First-principles data

When a slab model of the antipolar orthorhombic Pbca ZrO$_2$ (100) surface (free-standing, 6 cation layers) (hkl in the 10.1 × 5.3 × 5.1 Å cell setting, 1 NH$_3$/27 Å² adsorbed on each face) is calculated with r2SCAN+rVV10 (remark: not checked against measurements; sensitive to the arrangement of H; the k-mesh can miss a band edge), the ionisation potential averaged over the two faces is 5.49 eV, the electron affinity E$_{vac}$ − E$_C$ (avg. of both sides) is 1.31 eV and the calculated band gap E$_g$ (counting any surface states) is 4.18 eV.
When a free-standing (110) film of 6 cation layers cut from tetragonal (P42/nmc) Hf0.5Zr0.5O2 (indexed on a 3.6 × 3.6 × 5.2 Å cell, Hf and Zr in alternate planes, with 2 × (O replaced by NH) on each face per 26 Å² cell) is calculated with HSE06 on r2SCAN+rVV10 geometries (remark: this method missed its lab check; it may have no barrier to the lower form; sensitive to the arrangement of H; only metastable; the k-mesh can miss a band edge), the depth of the bulk valence band maximum below the average of the two surface vacuum levels is 6.70 eV.
We ran one-shot HSE06 on r2SCAN+rVV10 orbitals and geometries on a free-standing (010) film of 6 cation layers cut from polar orthorhombic (Pca21) HfO2 (polar axis c, with 4 H2O taken up on each face per 26 Å² cell) (remark: not checked against measurements; some molecules are loosely bound and turn easily; sensitive to the arrangement of H; the k-mesh can miss a band edge) and found that its ionisation potential averaged over the two faces is 8.66 eV, its electron affinity E$_{vac}$ − E$_C$ (avg. of both sides) is 2.32 eV and its calculated band gap E$_g$ (counting any surface states) is 6.34 eV.